Computed values

## As4 Ba3 Pd2 in C2/m
r2SCAN+rVV10 results
average QTAIM charge of Ba: 1.31 e
average QTAIM charge of Pd: -0.54 e
average QTAIM charge of As: -0.71 e

## Ga1 Ir2 Sc4 in R-3m
r²SCAN results
average QTAIM charge of Sc: 1.53 e
average QTAIM charge of Ir: -2.63 e
average QTAIM charge of Ga: -0.86 e

## Cr15 Ni1 O24 in R3
r2SCAN+U results
average QTAIM charge of Ni: 1.36 e
average QTAIM charge of Cr: 1.88 e
average QTAIM charge of O: -1.23 e

## ordered RuSn0.5Ge0.5 in P4/mmm
r²SCAN results
average QTAIM charge of Ru: -0.49 e
average QTAIM charge of Sn: 0.64 e
average QTAIM charge of Ge: 0.34 e

## C18H14ClP in P-1
r2SCAN+rVV10 results
average QTAIM charge of C: -0.13 e
average QTAIM charge of H: 0.06 e
average QTAIM charge of P: 1.70 e
average QTAIM charge of Cl: -0.26 e

## Au6 Ga1 Mn1 in C2/m
r²SCAN results
average QTAIM charge of Mn: 1.09 e
average QTAIM charge of Au: -0.31 e
average QTAIM charge of Ga: 0.74 e

## Zr2PdZn in P4/mmm
r²SCAN results
average QTAIM charge of Zr: 1.29 e
average QTAIM charge of Pd: -1.63 e
average QTAIM charge of Zn: -0.94 e

## Al3 Rh1 Y2 in P63/mmc
r²SCAN results
average QTAIM charge of Y: 1.50 e
average QTAIM charge of Rh: -3.06 e
average QTAIM charge of Al: 0.02 e

## Co5 Pd1 Se8 in F-43m
r²SCAN results
average QTAIM charge of Co: 0.59 e
average QTAIM charge of Pd: 0.10 e
average QTAIM charge of Se: -0.38 e

## Ca1 O11 Ta4 in P6322
r²SCAN results
average QTAIM charge of Ca: 1.67 e
average QTAIM charge of Ta: 3.07 e
average QTAIM charge of O: -1.27 e

## Na4 Np3 Pa1 Se8 in R-3m
r2SCAN+rVV10 results
average QTAIM charge of Na: 0.86 e
average QTAIM charge of Pa: 1.99 e
average QTAIM charge of Np: 1.72 e
average QTAIM charge of Se: -1.32 e

## ordered ZnGa0.25Al1.75 in P-3m1
r²SCAN results
average QTAIM charge of Zn: -0.40 e
average QTAIM charge of Ga: -0.48 e
average QTAIM charge of Al: 0.30 e